First-principles data

crystal & symmetry & method & result \\
\hline
RhOF & #59 & DFT-HSE06 & theoretical VBM–CBM gap 2.12 eV \\
surface layer of Rh$_3$Pt on the (111) face of rhodium & - & VASP (RPBE) & ε$_d$ -1.76 eV; lowest second-layer exchange energy 0.38 eV; signed deviation of OH from the scaling relation 0.05 eV; ORR overpotential 1.09 V \\
SnGeS$_2$ & #10 & DFT-HSE06 & theoretical VBM–CBM gap 0.68 eV \\
HgNbS2 & P-6m2 & DFT-PBE & atomic volume 22.9 Å³ per atom \\